## β-Ga2O3, complex formed by a hafnium atom occupying a gallium lattice site and a magnesium atom occupying a gallium lattice site, charge +1, spin 1/2, on the Ga site with 6 O at a mean 2.00 Å and the Ga site with 6 O at a mean 2.00 Å, about C1 symmetry, nucleus: Mg with 6 O at 1.98 to 2.12 Å, part of the defect, 2.12 Å from the atom with the most spin
hybrid DFT (HSE06) results
remark: the isotropic part lacks core polarization
²⁵Mg principal hyperfine coupling constant of smallest magnitude: 1.53 MHz
magnesium-25 hyperfine interaction along the principal axis of second-strongest coupling: 2.40 MHz
²⁵Mg principal hyperfine coupling constant of largest magnitude: 2.41 MHz

## gaseous V(OMe)2, name: dimethoxovanadium
G0W0@ωB97X-D3(BJ)//ωB97X-D3(BJ) results
remark: not checked against measurements
electron binding energy of occupied level 7, numbered downward from the highest with degenerate levels taken together: 15.9 eV
electron binding energy of occupied level 8, numbered downward from the highest with degenerate levels taken together: 21.8 eV
electron binding energy of occupied level 9, numbered downward from the highest with degenerate levels taken together: 30.0 eV

## cyclo[CCCCCHCH]* → CCCHCHCC* on the Si/Ti-terminated (0001) surface of Ti5Si3
harmonic transition-state theory on rev-vdW-DF2 results
remark: this method missed its lab check on barriers; the program warned about an electronic state
log10(k1/s⁻¹), forward step, T = 200 °C: 2.3
log10(k1/s⁻¹), forward step, T = 300 °C: 4.4
log10(k1/s⁻¹), forward step, T = 400 °C: 5.8
log₁₀ of the backward rate constant kb (s⁻¹) at 300 °C: -0.9

## CH3CH2I* → CH2CH2I* + H* on Ru(0001) at a MeCp precoverage of 1.9 nm⁻², in-plane cell area 1.59 nm²
harmonic transition-state theory on optB88-vdW//rev-vdW-DF2 results
remark: the same calculation in rev-vdW-DF2 missed its lab check on clean surfaces' barriers; any barrier to entering the layer is left out; the saddle is mainly another motion than the bond's breaking; further bonds break past the saddle
log10 of the probability of reaction per impinging gas molecule at 300 °C, provided the layer does not block it: 0.0

## Al2O3/Ge(001), Al atom (bonded to 5 O at 1.77 to 2.07 Å; 3.6 Å from the defect's centre; 4.4 Å into the amorphous Al2O3 from the interface) at an O vacancy (charge 0; 3.5 Å into the amorphous Al2O3 from the interface) in a stack
hybrid DFT (HSE06) results
remark: one small model of the interface
IAO partial charge on Al in the ground state: 1.33 e

## Al2Sc (Fd-3m), free-standing (100) nanofilm (thickness 0.69 nm), 7-layer slab, Al-terminated on both sides
PBEsol on rescaled r²SCAN geometries results
remark: this method missed its lab check on elements' work functions; the relaxation wasn't fully converged
work function Φ: 4.28 eV

## C (Fd-3m), Al_C at a Lomer edge dislocation, Burgers vector 1/2⟨110⟩, line along ⟨110⟩, glide plane (001), core structure: 5/7 ring, one defect per 10.1 Å of line
dielectric-dependent r²SCAN hybrid on r²SCAN geometries results
remark: the same calculation in r2SCAN missed its lab check in Si; the crystal between the cell's cores is strongly sheared
binding energy to the dislocation in charge state -1 (positive = attractive): 6.14 eV

## single H2S molecule on unsupported monolayer h-BN with a naphthalene-shaped ten-atom nanopore whose 8 edge atoms are singly H-passivated, transition state for passage through the defect, whose two faces differ after relaxation, one taken as the upper
r²SCAN+rVV10 results
maximum atomic displacement in the sheet: 1.53 Å
energy cost of deforming the sheet: 0.33 eV
total spin magnetic moment: 0.00 Bohr magnetons

## Ag(111) clean surface, reaction N2H4 → NHNH2* + H* (dissociative adsorption), A = 1.15 nm² per surface cell
transition-state theory on r²SCAN+rVV10 results
remark: this method missed its lab check on barriers
log10 of the rate constant in s⁻¹ from the adsorbed state at 300 °C: -0.3
log10 of the rate constant in s⁻¹ from the adsorbed state at 400 °C: 1.8

## amorphous InGaZnO4 with a surface OH density of 6.9 nm⁻², band of the O-H stretch of OH bonded to Ga and In (one mode per cell) at the reacting site after the step O-H* + AlMe3 → O-AlMe2* + CH4, in-plane cell area of 1.2 nm²
DFT-PBEsol results
remark: such values missed their lab check in r2SCAN+rVV10; one small patch, and a learned potential made the glass; the product may have lower forms
wave number (harmonic): 3687 cm-1

## clean GaAs(110), strained by +3.0% in its plane, neutral In atom on Ga's site, 1.44 nm² cell
rev-vdW-DF2//r²SCAN+rVV10 results
remark: r2SCAN+rVV10 missed its lab check
segregation energy from the sixth atomic layer to the top atomic layer, negative if favourable: -0.16 eV
energy change on moving the atom from the sixth layer to the second layer: -0.08 eV
segregation energy, 6th atomic layer → 3rd atomic layer (negative = favourable): -0.02 eV
segregation energy from layer 6 to layer 4, negative if favorable: 0.00 eV

## p(2×1)-O/Mo(110) with O at 0.5 ML in 3-fold hollow sites, one impact of a neutral 25 eV Kr atom, incident along the normal, on a line that passes 0.97 Å from Mo 0.1 Å below the top and 1.70 Å from Mo at the top, slab at 0 K
PBEsol molecular dynamics results
remark: not checked against measurements; one trajectory, not a mean
number of substrate bonds left broken: 0.00

## amorphous In-Zn oxide (In:Zn = 5:1), O atom (bonded to 4 In; 3.64 Å from the defect) at an O vacancy with one H 3.4 Å away (charge -1; as H on metal; the missing O was bonded to 3 In and 1 Zn; the metals nearest to the vacant site are In at 1.7 Å, In at 2.0 Å, In at 2.4 Å, In at 2.5 Å and Zn at 3.7 Å)
DFT (r2SCAN) results
remark: such values missed their lab check; a learned potential made the glass; the structure isn't a minimum in HSE06; it may ionize in a larger cell; metals trap two of the electrons, and in HSE06 such forms are almost never as stable as charge +1
¹⁷O quadrupole coupling constant (C_Q): -1.90 MHz
quadrupolar asymmetry: 0.69

## bimolecular gas-phase exchange SiH3I + AlH3 → SiH4 + AlH2I
transition-state theory with Eckart tunneling on PBE0-D3(BJ)//ωB97X-D3(BJ) results
remark: not checked against measurements
log10 of the high-pressure-limit rate constant (cm³ molecule⁻¹ s⁻¹) at 100 °C: -12.1
log10 of the high-pressure-limit rate constant (cm³ molecule⁻¹ s⁻¹) at 200 °C: -12.2
log10 of the high-pressure-limit rate constant (cm³ molecule⁻¹ s⁻¹) at 300 °C: -12.2
log10 of the high-pressure-limit rate constant (cm³ molecule⁻¹ s⁻¹) at 400 °C: -12.2

## Ti2AlC (P6_3/mmc), vanadium atom occupying a titanium lattice site
PBEsol on r²SCAN geometries results
remark: not checked against measurements
defect formation energy of dissolved V, chemical potentials fixed by bulk V and bulk Ti: 0.37 eV

## TiB2 (P6/mmm), carbon interstitial defect, additional low-energy C_i geometry, neighbours B ×2 and Ti ×3, nearest pristine-lattice B site at 1.61 Å
DFT (r2SCAN) results
remark: rough, from a coarse k-mesh
V_rel: 9.6 Å^3

## SiO2 (P4_12_12), α-cristobalite, uniaxial tension along [001], other stresses relaxed
RPBE results
remark: the same calculation in r2SCAN missed its lab check; in r2SCAN an instability sets in before the peak
theoretical tensile strength, taken at the first true-stress peak: 50.7 GPa

## Al diffusion along the coherent interface of Cu(111) with two sheets of h-BN, 1:1 supercell match, relative rotation 0°, with the strain (0.7% and 0.7%) applied to BN
RPBE+D4 results
remark: the same calculation in r2SCAN missed its lab check; an idealized interface
diffusion activation energy along [-101], including any defect formation: 1.95 eV
diffusion activation energy along [1-21], including any defect formation: 1.95 eV
change in diffusion activation energy from bulk to boundary (direction of lowest activation energy): -0.49 eV
Ea,gb(min) − Ea,bulk + ΔE_seg: -0.59 eV

## (0001) face of wurtzite-structure ZnO after hydroxylation, carrying 5.6 OH bridges per nm², surface Zn atom (bonded to 3 O, and to N of the adsorbate; 1.1 Å below the adsorbate-free surface's top heavy atom) beside the adsorbed product of the step O-H* + In(NMe2)3 → O-In(NMe2)2* + HNMe2, adsorbed at an areal density of 0.92/nm²
r²SCAN ΔSCF on r²SCAN+rVV10 geometries results
remark: its lab check passed, but had no case like this; the slab has an unscreened polarization field; the slab's own field lowers the top's lines by roughly 0.2 eV against the substrate's; its calibration, in a metal, may not carry over; the product may have lower forms; less sure, as electrons probably drifted into a level that the hole pulls down
Zn 2p3/2 BE (vs. E_vac of the adsorbate-free surface, one-point calibration to experiment): 1024.25 eV

## Si-Ge bond breaking by acid hydrolysis (H3O⁺, aqueous) in the SiH2(OH)-GeH3 cluster model of SiGe, 1 M etchant, +3 explicit H2O, direct reaction, no adduct formed
DLPNO-CCSD(T)/CBS//B3LYP-D4 plus ωB97M-V/SMD solvation results
remark: this method missed its lab check; probably too high, as the hydronium must stay beside the bond
G(reactant complex) − G(separated reactants) at 25 °C: 31.9 kJ mol⁻¹
ΔG(separated reactants → TS1) at 25 °C for Si–Ge cleavage with Si–O formation and H transfer: 140.4 kJ mol⁻¹
ΔG of the intermediate vs. separated reactants (bond broken, new group bound to the center, 25 °C): 122.8 kJ mol⁻¹
ΔG of the product complex vs. separated reactants (25 °C): -43.7 kJ mol⁻¹

## Al solute atom at the [1-10]-axis Σ3 symmetric tilt CSL boundary on the (111) plane of bcc W, Γ = 1/0.70 atoms/nm²
RPBE results
remark: the same calculation in r2SCAN missed its lab check
minimum segregation energy over all sites, relative to a substitutional site in bulk W (negative if bound): -0.33 eV

## a-InGaO (In:Ga = 2:1), In atom (with a share of the trapped electrons; neighbours O at 2.14, 2.19, 2.30, 2.31 and 2.33 Å; nearest metal Ga at 2.73 Å; 1.95 Å from the defect) at an O vacancy holding one H (charge -1; as H on metal; the missing O was bonded to 2 In and 1 Ga; nearest metals Ga at 1.6 Å, In at 1.9 Å, In at 2.4 Å, In at 3.1 Å and Ga at 3.1 Å)
LAK on r²SCAN geometries results
remark: such values missed their lab check, which had only other elements; a learned potential made the glass; metals trap two of the electrons, and in HSE06 such forms are almost never as stable as charge +1
¹¹⁵In C_Q: 258 MHz
quadrupolar asymmetry: 0.35

## H interstitial in amorphous In-Ga-Sn-O (In:Ga:Sn = 1:1:1), OH species in charge state -1, O–Sn bond length 2.13 Å, O–In bond length 2.34 Å, nonbonded H···O 2.25 Å to the next O
DFT (r2SCAN) results
remark: a learned potential made the glass; this method's wavenumbers just missed their lab check
calculated harmonic O-H stretch frequency: 3684 cm-1
O–H bond length: 0.969 Å
q_Bader(H): 0.57 e

## the gas-phase protolysis Mo(CH3O)F5 + CH3OH → Mo(CH3O)2F4 + HF
PW6B95-D3(BJ)//ωB97X-D3(BJ) results
remark: the same calculation in ωB97M-V missed its lab check on transition metals' reaction enthalpies
reaction enthalpy ΔHr (298 K): -28.4 kJ mol⁻¹